Compound  Theory  Eckart tunnelling correction κ for the highest-energy TS at 100 °C  Eckart tunnelling correction κ for the highest-energy TS at 200 °C  Eckart tunnelling correction κ for the highest-energy TS at 300 °C  Eckart tunnelling correction κ for the highest-energy TS at 400 °C
homogeneous gas-phase protolytic reaction between SiHCl2NH2 and NH3 producing SiHCl(NH2)2 and HCl  ωB97M-V//ωB97X-D3(BJ)  1  1  1  1